Crystal  System  Functional  Remark  log10 of the net rate per site in s⁻¹ at 150 °C, ignoring competing reactions  log10 of the net rate per site in s⁻¹ at 250 °C, ignoring competing reactions  log10 of the net rate per site in s⁻¹ at 350 °C, ignoring competing reactions
amorphous SiO2 surface bearing 4.1 OH groups per nm²  reaction [CH3O3S]* + HfCp(NMe2)3 → NMe2* + [CH3O3S]Hf(C5H5)(NMe2)2 (HfCp(NMe2)3 = (cyclopentadienyl)tris(dimethylamido)hafnium) at a full inhibitor layer of methanesulfonic acid (bound by MeSO3H + OH* → CH3SO3* + H2O; 3.4 per nm²), less one molecule per cell,, supercell area 1.45 nm², p_gas = 10 Pa  transition-state theory on HSE06-D3(BJ)//r2SCAN+rVV10  not checked against measurements; one patch of a glass that a learned potential made; the slab has a lower form; with estimated vibrations  -8.3  -8.0  -7.8